hexagonal Ru (space group P6$_3$/mmc, no. 194), under equibiaxial tensile strain in the (10$\bar{1}$0) plane, relaxed along the normal; RPBE (remark: past the first instability in r2SCAN); average biaxial true stress at 6% equibiaxial strain: 27.8 GPa; average biaxial true stress at 8% equibiaxial strain: 33.1 GPa; average biaxial true stress at 10% equibiaxial strain: 36.9 GPa; average biaxial true stress at 12% equibiaxial strain: 39.0 GPa; average biaxial true stress at 13.2% equibiaxial strain: 39.5 GPa; average biaxial true stress at 14% equibiaxial strain: 39.3 GPa
cubic Ca1 F2 (space group Fm$\bar{3}$m, no. 225), point defect Na$_\text{Ca}$, charge -1, atom: Ca with 8 F at 2.30 to 2.38 Å, 3.8 Å from the defect; HSE06 ΔSCF on r2SCAN geometries (remark: such values missed their lab check, which had only other elements); change in calcium 2p binding energy from its perfect-crystal value: -0.55 eV
hexagonal S1 Ti1 (space group P$\bar{6}$m2, no. 187); RPBE + Boltzmann transport with electron-phonon scattering (remark: the same calculation in r2SCAN missed its lab check); phonon-limited electrical resistivity along a at 295 K: 39.6 micro-ohm cm; electrical resistivity due to phonon scattering at 295 K, current along c: 23.6 micro-ohm cm; phonon-limited ρ (295 K, from direction-averaged σ): 32.3 micro-ohm cm; phonon-limited electron mean free path at 295 K, calculated as ρλ divided by the phonon-limited resistivity: 26.4 nm
rock-salt SnAs (space group Fm$\bar{3}$m, no. 225); PBEsol; a-axis length: 5.7131 angstrom [experimental value: a = 5.725 Å (rock salt)]
rock-salt ZrN (space group Fm-3m), vacancy of N; PBEsol (remark: not checked against measurements); principal value of the isotropic elastic dipole tensor, P (positive = expansive): 0.5 eV
surface reaction SiH$_4$_ads → SiH$_3$_ads + H_ads on Mo(110) with 10.7 × 10¹⁴ cm⁻² of preadsorbed F, lateral cell area: 1.12 nm²; rev-vdW-DF2 (remark: the layer has a lower arrangement that the search missed; the layer rearranges into a higher form than its reference, and a lower one may exist); stretched Si-H bond length in the TS geometry (bond breaking): 2.01 angstrom; rigid-slab imaginary frequency at the first-order saddle point, given as a positive number: 325 cm-1; net Bader charge on the adsorbate in the activated complex: -0.39 e
bare (111) face of copper, reaction [C8H20NSi]* + HfCl4 → Cl* + [C8H20NSi]HfCl3* at a full inhibitor layer of butyl(dimethylamino)dimethylsilane (bound by SiMe2(nBu)(NMe2) → SiC8H20N* + ½ H2; 1.3 per nm²), 1.48 nm² slab cell, gas phase at 10 Pa; transition-state theory on rev-vdW-DF2//r2SCAN+rVV10 (remark: not checked against measurements; with estimated vibrations); common logarithm of the forward reaction rate coefficient (per second, from the adsorbed state) at 250 °C: 2.3
aqueous cleavage of the P-O bond of [PH(O)(OH)-OPH(O)2]⁻ by water, pure water, 3 explicit water molecules added, direct reaction, no adduct formed; PBE0-D3(BJ)/SMD//B3LYP-D4 (remark: this method missed its lab check); largest free energy barrier at 25 °C measured from the reactants or any preceding minimum: 102.4 kJ mol⁻¹; common logarithm of the transition-state theory (TST) rate per bond per second in pure water at 25 °C: -5.1
gas-phase reaction V(OtBu)4 → V(OtBu)3 + OtBu; a collision-limit estimate on PBE0-D3(BJ) (remark: not checked against measurements); log10 of an upper bound on the high-pressure rate constant in s⁻¹ at 200 °C: -15.2; log10 of an upper bound on the high-pressure rate constant in s⁻¹ at 300 °C: -8.7; log10 of an upper bound on the high-pressure rate constant in s⁻¹ at 400 °C: -4.1
a-SiO$_2$ functionalized with OH at 4.1 groups/nm², C atom (in a molecule with no bond to the surface; bonded to H, O and C) of intact adsorbed MeCHO, adsorption density 0.69 nm⁻²; HSE06 ΔSCF on r2SCAN+rVV10 geometries (remark: not checked against measurements; one small patch, and a learned potential made the glass; the surface is metastable, as it has a lower form; at best metastable, as a reacted form is lower; less sure, as electrons probably drifted into a level that the hole pulls down); core-level C 1s binding-energy shift (relative to C bonded to H, O and C in gaseous MeCHO): 0.46 eV
H transfer from adsorbed CH$_3$CH(CH$_2$)O to the Si/Ti-terminated C54-TiSi$_2$(131) surface (unit cell with a < b < c) to give CH$_3$CH(CH)O* and H*; optB88-vdW//rev-vdW-DF2 (remark: the same calculation in rev-vdW-DF2 missed its lab check); intrinsic activation energy of the surface step, from the adsorbed reactant: 0.96 eV
Rh(C$_2$H$_4$)* → Rh* + C$_2$H$_4$* on the Rh(211) surface; harmonic transition-state theory on RPBE//rev-vdW-DF2 (remark: the saddle is mainly another motion than the bond's breaking); log10 of the forward rate constant in s⁻¹ at 200 °C: 4.9; log10 of the forward rate constant in s⁻¹ at 300 °C: 6.2; log10 of the forward rate constant in s⁻¹ at 400 °C: 7.1; log10 of the site-normalized backward rate constant in s⁻¹ at unit coverages, 300 °C: 7.5
defect-free O site near the all-amorphous interface of Al$_2$O$_3$ on In$_3$GaZn$_2$O$_8$, 3.2 Å into the amorphous Al2O3 from interface 2, total charge +1, reaction: O-H → H on another O, sought towards the channel's middle; HSE06 + transition-state theory with a kT/h prefactor (remark: one path at one site in one model; the bonds that change differ from those named; the products have a lower arrangement; not checked against measurements); log10 of the ZPE-corrected reverse rate constant in s⁻¹ at 125 °C: 1.0; log10 of the ZPE-corrected reverse rate constant in s⁻¹ at 400 °C: 6.1
gas-phase reaction AlH2(dmap) → AlH2(CH3N(CH2)CH3) + CH3CHO, dmap: 1-dimethylamino-2-propoxide; rev-vdW-DF2//PBE0-D3(BJ) (remark: not checked against measurements); reaction enthalpy Δ$_r$H at T = 298 K: 235.4 kJ mol⁻¹
polar orthorhombic (Pca21) Hf0.5Zr0.5O2 with Ga on 6.25% of the cation sites and compensating vacancies on 1.56% of the O sites, stress-free, one quasi-random Hf15Zr15Ga2O63 cell; r2SCAN (remark: not checked against measurements); a-axis lattice parameter: 5.264 angstrom; unit-cell parameter b: 5.038 angstrom; c-axis lattice constant: 5.074 angstrom
amorphous Ga$_2$O$_3$ (a-Ga$_2$O$_3$), Ga atom (bonded to 5 O; 3.88 Å from the defect) at interstitial H (charge +1; as a hydroxyl; nearest metals Ga at 2.4 Å, Ga at 2.5 Å, Ga at 2.5 Å, Ga at 2.7 Å and Ga at 2.8 Å); r2SCAN (remark: such values missed their lab check; a learned potential made the glass); ⁷¹Ga quadrupole coupling constant (C_Q): -19.1 MHz; asymmetry parameter η of the electric field gradient tensor: 0.87